Computed values

gaseous Ru(allyl)(CO)3, name: (allyl)tricarbonylruthenium by ωB97X-D3(BJ) => min. Ru-C distance (centre to ligand) 1.916 Å, longest Ru(center)–C(ligand) distance 2.236 Å, C-Ru-C bond angle (min.) 96 °, largest C–Ru–C bond angle 98 °, smallest C-Ru-allyl angle 101 degrees, largest C-Ru-allyl angle 128 degrees